Simulation summary

According to r2SCAN+U, HfTi3O8 (P-4m2) has a crystal density of 5.15 g/cm^3 and a decomposition energy (negative if stable) of 26 meV atom⁻¹.